Simulation summary

## gaseous CrOBr2, name: dibromooxochromium
ωB97X-D3(BJ) results
net Hirshfeld charge on the Cr atom: 0.62 e
net Hirshfeld charge on the O atom: -0.24 e
charge on each bromine atom by Hirshfeld partitioning: -0.19 e
net Hirshfeld spin population at the Cr site: 2.15
net Hirshfeld spin population at the O site: -0.24
integrated spin density on each Br atom (Hirshfeld partitioning): 0.04

## gaseous CrO2I2⁺, doublet, rearranged, cation of: diiododioxochromium
ωB97X-D3(BJ) results
net Hirshfeld charge on the Cr atom: 0.67 e
charge on each oxygen atom by Hirshfeld partitioning: -0.24 e
charge on each iodine atom by Hirshfeld partitioning: 0.41 e
net Hirshfeld spin population at the Cr site: 1.08
integrated spin density on each O atom (Hirshfeld partitioning): -0.05
integrated spin density on each I atom (Hirshfeld partitioning): 0.01

## gaseous CrO2Cl2⁻, doublet, anion of: dichlorodioxochromium
ωB97X-D3(BJ) results
net Hirshfeld charge on the Cr atom: 0.53 e
charge on each oxygen atom by Hirshfeld partitioning: -0.40 e
charge on each chlorine atom by Hirshfeld partitioning: -0.36 e
net Hirshfeld spin population at the Cr site: 1.01
integrated spin density on each O atom (Hirshfeld partitioning): -0.05
integrated spin density on each Cl atom (Hirshfeld partitioning): 0.04

## gaseous CrI⁻, septet, anion of: chromium monoiodide
ωB97X-D3(BJ) results
remark: a ground state's spin is unsure
net Hirshfeld charge on the Cr atom: -0.43 e
net Hirshfeld charge on the I atom: -0.57 e
net Hirshfeld spin population at the Cr site: 5.87
net Hirshfeld spin population at the I site: 0.13

## gaseous CrO2HEt⁻, doublet, rearranged, anion of: ethylhydridodioxochromium
ωB97X-D3(BJ) results
net Hirshfeld charge on the Cr atom: 0.46 e
charge on each oxygen atom by Hirshfeld partitioning: -0.49 e
net Hirshfeld spin population at the Cr site: 1.06
integrated spin density on each O atom (Hirshfeld partitioning): -0.04

## gaseous CrCp2⁺, quartet, cation of: bis(cyclopentadienyl)chromium
ωB97X-D3(BJ) results
net Hirshfeld charge on the Cr atom: 0.55 e
Hirshfeld charge of each Cp ring: 0.23 e
net Hirshfeld spin population at the Cr site: 2.93
Hirshfeld spin population on each cyclopentadienyl ligand: 0.04

## gaseous Cr(CO)6⁺, doublet, cation of: hexacarbonylchromium
ωB97X-D3(BJ) results
net Hirshfeld charge on the Cr atom: 0.29 e
Hirshfeld fragment charge of each CO ligand: 0.12 e
net Hirshfeld spin population at the Cr site: 0.85
Hirshfeld spin population on each CO ligand: 0.03

## gaseous CrBr4, name: chromium tetrabromide
ωB97X-D3(BJ) results
net Hirshfeld charge on the Cr atom: 0.41 e
charge on each bromine atom by Hirshfeld partitioning: -0.10 e
net Hirshfeld spin population at the Cr site: 2.01
integrated spin density on each Br atom (Hirshfeld partitioning): 0.00